Computed values

formula; symmetry; case; theory; remark; result
Ga4In4As6BiSb; Pm; -; DFT-PBEsol; -; density of states N(E) averaged over approximately EF ± 0.4 eV 0.109 states/eV per atom
lithium gallium manganese selenide Li2GaMnSe4; P2/m; spins alternating (010) planes; DFT (r2SCAN); -; "density of states N(E) averaged over approximately EF ± 0.4 eV 0.295 states/eV per atom; largest local magnetic moment (spin contribution) 3.818 Bohr magnetons"
VSeS; Pm; no spin; rev-vdW-DF2; -; "density of states N(E) averaged over approximately EF ± 0.4 eV 0.701 states/eV per atom; energy difference E − EFM (reference initialized as FM) 3.39 meV per V atom"
cobalt nickel silver antimonide Co3Ni2AgSb6; R-3; -; DFT (r2SCAN); -; density of states N(E) averaged over approximately EF ± 0.4 eV 0.598 states/eV per atom
W6Fe7 μ phase; -; -; TASK; -; "density of states N(E) averaged over approximately EF ± 0.4 eV 0.756 states/eV per atom; spin polarisation near the Fermi level -2.06 %; largest local magnetic moment (spin contribution) 2.615 Bohr magnetons"
SrNiPdGeSi; Pma2; -; hybrid DFT (HSE06); -; density of states N(E) averaged over approximately EF ± 0.4 eV 0.388 states/eV per atom
intermetallic Pd7AgCuSn3; Imm2; on the lattice of Ni7AgCuSn3; HISS; -; density of states N(E) averaged over approximately EF ± 0.4 eV 0.240 states/eV per atom
ordered HfZr0.25Ti0.75O; Cm; -; DFT (r2SCAN); -; density of states N(E) averaged over approximately EF ± 0.4 eV 0.307 states/eV per atom
Ba2SrY3Ag3Al3; Imm2; on the lattice of Ba2SrY3Ag3In3; HSE12; -; density of states N(E) averaged over approximately EF ± 0.4 eV 0.551 states/eV per atom
intermetallic YZnPb; P63/mmc; -; hybrid DFT (HSE06); -; density of states N(E) averaged over approximately EF ± 0.4 eV 0.138 states/eV per atom
Hf2TiPd2Ni2Sb4; Pm; at 4 GPa; hybrid DFT (HSE06); -; density of states N(E) averaged over approximately EF ± 0.4 eV 0.222 states/eV per atom
intermetallic Fe8Au; Immm; spins ferromagnetic; hybrid DFT (HSE06); -; "density of states N(E) averaged over approximately EF ± 0.4 eV 0.396 states/eV per atom; spin polarisation near the Fermi level -48.46 %; largest local magnetic moment (spin contribution) 3.102 Bohr magnetons"
Hf4WSe6Te4; P3m1; -; DFT (LDA); -; density of states N(E) averaged over approximately EF ± 0.4 eV 0.333 states/eV per atom
ordered NbMo0.5W0.5Se4; Pm; -; rev-vdW-DF2; -; density of states N(E) averaged over approximately EF ± 0.4 eV 0.427 states/eV per atom
intermetallic LuAu2; Cmmm; on the lattice of UAu2; hybrid DFT (HSE06); -; density of states N(E) averaged over approximately EF ± 0.4 eV 0.512 states/eV per atom
zirconium niobium gallium carbide ZrNbGaC; P3m1; P3m1 order with 33% unlike pairs; SG4; -; density of states N(E) averaged over approximately EF ± 0.4 eV 0.358 states/eV per atom
4Hc-tantalum diselenide; -; +1% biaxial strain in the (0001) plane, other dimensions held; r2SCAN+D3(BJ); -; "density of states N(E) averaged over approximately EF ± 0.4 eV 0.646 states/eV per atom; strain energy per atom 3.051 meV/atom; ⟨σ∥⟩ (tension positive) 2.188 GPa"
In2Al4N3As3; P3m1; +1.5% shear strain between [0001] and [1-100]; WC; -; density of states N(E) averaged over approximately EF ± 0.4 eV 0.095 states/eV per atom
SrCa3Ir2Ag2N2; Cmmm; -; DFT (r2SCAN); -; "density of states N(E) averaged over approximately EF ± 0.4 eV 0.365 states/eV per atom; energy difference ΔE with respect to the Fmmm ordered configuration -9.930 meV/atom"
InGa6Sb5As2; R3m; -1.5% biaxial strain in the (0001) plane; DFT (r2SCAN); -; "density of states N(E) averaged over approximately EF ± 0.4 eV 0.034 states/eV per atom; strain energy per atom 5.356 meV/atom; ⟨σ∥⟩ (tension positive) -2.035 GPa"
intermetallic V2MnPd9; P4/mmm; on the lattice of Nb2MnPd9; DFT (r2SCAN); -; "density of states N(E) averaged over approximately EF ± 0.4 eV 0.927 states/eV per atom; spin polarisation near the Fermi level 35.41 %; G_VRH 63.00 GPa; E_VRH 164.3 GPa; elastic modulus C11 190.3 GPa; elastic modulus C12 115.0 GPa"
NbPt4Se8Te2; P3m1; at 2 GPa; r2SCAN+rVV10; -; density of states N(E) averaged over approximately EF ± 0.4 eV 0.334 states/eV per atom
Ba6Mn2N6O; R-3; -; DFT (LDA); -; "density of states N(E) averaged over approximately EF ± 0.4 eV 0.535 states/eV per atom; spin polarisation near the Fermi level 23.47 %; largest local magnetic moment (spin contribution) 0.401 Bohr magnetons"
Fe7Cr6; R-3m; -; DFT (r2SCAN); doubtful; "density of states N(E) averaged over approximately EF ± 0.4 eV 0.964 states/eV per atom; spin polarisation near the Fermi level 31.06 %; largest local magnetic moment (spin contribution) 3.355 Bohr magnetons"
barium strontium niobium oxide Ba2SrNb3O9; Cmmm; -; DFT-PBEsol; -; density of states N(E) averaged over approximately EF ± 0.4 eV 0.241 states/eV per atom
BiAsTe; Pnma; on the lattice of BiAsSe; r2SCAN+D3(BJ); -; density of states N(E) averaged over approximately EF ± 0.4 eV 0.131 states/eV per atom
La3MnFeSb3O14; R-3m; -; DFT (r2SCAN); -; "density of states N(E) averaged over approximately EF ± 0.4 eV 0.134 states/eV per atom; spin polarisation near the Fermi level -95.14 %; largest local magnetic moment (spin contribution) 4.524 Bohr magnetons"
InSb; Cmcm; -; MS-PBEl; -; density of states N(E) averaged over approximately EF ± 0.4 eV 0.397 states/eV per atom
ordered Mo0.5W2.5Ir2Ni; Cm; +2.4% biaxial strain in the (001) plane, other dimensions held; hybrid DFT (HSE06); -; density of states N(E) averaged over approximately EF ± 0.4 eV 0.588 states/eV per atom
Sb6AlN3As4; R3m; -; DFT-PBEsol; -; density of states N(E) averaged over approximately EF ± 0.4 eV 0.256 states/eV per atom
vanadium tin selenide V2Sn3Se10; P-3m1; at 8 GPa; HLE17; -; "density of states N(E) averaged over approximately EF ± 0.4 eV 0.397 states/eV per atom; spin polarisation near the Fermi level 63.83 %; largest local magnetic moment (spin contribution) 2.055 Bohr magnetons"
scandium zirconium sulfide Sc4ZrS; C2/c; -; SCAN; -; density of states N(E) averaged over approximately EF ± 0.4 eV 0.967 states/eV per atom